Simulation summary

methylated amorphous SiO2 (a model of SiOCH), with 2.8 Si-CH3 and 1.4 OH per nm², carrying the product of O-H* + RuCp2 → O-Ru(C5H5)* + CpH, reaction Ru(C5H5)* + H2 → RuH* + CpH, in-plane cell area 1.45 nm², pressure of the gas 10 Pa by transition-state theory on optB88-vdW//r2SCAN+rVV10 (remark: not checked against measurements; a lower path may exist; a spin crossing wasn't calculated; its electronic state is in doubt; one patch of a glass that a learned potential made; the slab may have a lower form; with estimated vibrations) → Arrhenius activation energy of the reaction from the adsorbed state at 250 °C 1.35 eV, log10 of the forward rate constant from the adsorbed state (s⁻¹) at 250 °C 0.2, log10(k_rev/s⁻¹) at 250 °C 3.6, log10 of the one-way (forward) rate per site in s⁻¹ at 250 °C, with no reverse reaction -7.5